| crystal | symmetry | method | remark | enthalpy of mixing ΔH_mix from the F4̄3m end members BN and BP [meV atom⁻¹] |
|---|---|---|---|---|
| cubic B₄PN₃ | P4̄3m | PBEsol | doubtful: it includes the strain energy of another functional's geometry | 485.1 |
| tetragonal B₂PN | P4̄m2 | PBE | - | 532.2 |